gaseous Pd(NH2)(hfac) (name: amido(hexafluoroacetylacetonato)palladium) was studied in ωB97M-V//ωB97X-D3(BJ), where its electronic energy of the triplet relative to the singlet equals 0.35 eV.